Within GGA-PBEsol, Pd2Ga [C2/m] is found to have a lowest optical phonon at the zone centre (negative if imaginary) of 57.59 cm⁻¹.